Computed values

[r2SCAN] tricalcium borate(011) slab (Pnnm): surface energy = 0.9 J/m2
[r2SCAN+rVV10] AgCu2TaTe4(001) slab (P-42m) (remark: may be polar): surface energy = 0.6 J/m2
[r2SCAN] Ta2Nb6B(151) slab (Cmcm): surface energy = 2.6 J/m2
[r2SCAN] LaAlN2(100) slab (Pna2_1): surface energy = 1.2 J/m2
[r2SCAN] orthorhombic strontium tin oxide(010) slab (Pnma): surface energy = 1.4 J/m2
[r2SCAN] spinel ZnSc2S4(111) slab: surface energy = 0.8 J/m2
[r2SCAN] Ti3TaN4(01-18) slab (R-3m): surface energy = 1.4 J/m2
[r2SCAN] Ag2SiTe3 (Cc), (110) surface: surface energy = 0.2 J/m2
[r2SCAN] Mn4Ni3As4(111) slab (P-43m): surface energy = 1.3 J/m2
[r2SCAN+rVV10] BaPdO3(10-10) slab (P6_3/mmc) (remark: perhaps lowered by a distortion): surface energy = 1.1 J/m2
[PBEsol] Cs5V2Se6(010) slab (C2/m): surface energy = 0.2 J/m2
[r2SCAN] V2Mn5Co2Al3(11-21) slab (P-3m1): surface energy = 2.2 J/m2
[r2SCAN+rVV10] MgCdTeSe (R3m), (01-18) surface: surface energy = 0.4 J/m2
[r2SCAN] GeAs (Pbam), (110) surface: surface energy = 0.5 J/m2
[r2SCAN+rVV10] BaSn2S2(10-11) slab (P-3m1) (remark: perhaps lowered by a distortion): surface energy = 0.5 J/m2
[PBEsol] Ta13Nb2(211) slab (P4_2/mnm): surface energy = 2.9 J/m2
[r2SCAN+rVV10] silicon dicarbodiimide(100) slab (Pn-3m) (remark: may be polar): surface energy = 1.3 J/m2
[r2SCAN+rVV10] CsNdCuTe3(0001) slab (R3m): surface energy = 0.4 J/m2
[r2SCAN] PaB12(20-21) slab (P6_3/mmc): surface energy = 2.6 J/m2
[r2SCAN] KLuO2 (R-3m), (10-14) surface: surface energy = 0.7 J/m2
[r2SCAN+rVV10] PbS5 (P21/m), (10-1) surface: surface energy = 0.2 J/m2
[r2SCAN] TlGaSi2O6(001) slab (P1) (remark: may be polar): surface energy = 1.2 J/m2
[r2SCAN] Fe4Pd3Au(100) slab (I4/mmm): surface energy = 1.9 J/m2
[r2SCAN] TaW2B(107) slab (Pmmn): surface energy = 3.6 J/m2
[r2SCAN] TiTaB2(001) slab (Pmmm): surface energy = 3.1 J/m2
[r2SCAN] NaCa3Gd4Ti3Ta4NbO28(011) slab (P1): surface energy = 1.4 J/m2
[r2SCAN] CdGaAlSiAs4 (I-4), (100) surface: surface energy = 0.7 J/m2
[r2SCAN] Ba3Sr2Ge2N6(001) slab (C2/m): surface energy = 0.4 J/m2
[r2SCAN+rVV10] gallium(III) antimonide(201) slab (Pbam): surface energy = 0.6 J/m2
[r2SCAN+rVV10] pyrite-type magnesium ditelluride(302) slab (Pa-3): surface energy = 0.6 J/m2
[r2SCAN] Y3InCN(10-10) slab (P6_3mc): surface energy = 1.0 J/m2
[r2SCAN] AlAsO4 (Cmcm), (001) surface: surface energy = 0.8 J/m2